formula  symmetry  system  theory  remark  result
rutile TiO2  -  vanadium atom occupying a Ti lattice site, charge -1, spin 1, about D2h symmetry, nucleus: Ti with 6 O at 1.89 to 2.00 Å, 2.92 Å from the atom with the most spin, mean of 2 alike  PBEsol on HSE06 geometries  hardly checked against measurements for such a metal  ⁴⁷Ti isotropic hyperfine coupling constant -0.76 MHz; dipolar hyperfine constant T for ⁴⁷Ti (A∥ = a_iso + 2T) 0.00 MHz
wurtzite ZnO  P63mc  Rh on Zn's site, neutral, 3 unpaired electrons, 1e20 defects/cm³  r²SCAN + T-matrix and Boltzmann transport  this method missed its lab check; leaves out scattering by the defect's spin or reorientation; the longest shear waves are probably too slow  mean rate of pure mass-difference scattering of phonons by defects at 0.5 THz 0.0042 ns⁻¹; mean rate of pure mass-difference scattering of phonons by defects at 1 THz 0.068 ns⁻¹
interstitial H in amorphous Sn-Zn oxide (Sn:Zn = 2:1)  -  charge -1, as a hydroxyl whose O is bonded to Sn at 2.02 Å, Sn at 2.11 Å, with the next O 1.44 Å from H  r2SCAN  a learned potential made the glass; this method's wavenumbers just missed their lab check  O-H stretching vibration wavenumber without anharmonic correction 2648 cm^-1; O–H bond distance 1.017 Å; Bader charge on H 0.63 e
GaAlAs2 (P-4m2) with Zn on 6.25% of the Al sites (6.8×10²⁰ cm⁻³)  -  ordered alloy, periodic array of neutral dopants, at the undoped r2SCAN lattice, no spin-orbit coupling  LAK on r²SCAN geometries  the same calculation in HSE06 missed its lab check  absorption-edge blueshift of the pristine host in the rigid-band approximation (RBA) at equivalent hole doping 0.220 eV; optical hole mass with E_F shifted rigidly in the undoped host bands to give the same hole count 0.498 mₑ; unscreened plasmon energy of the undoped host at matched hole density in the rigid-band approximation (RBA) 1.38 eV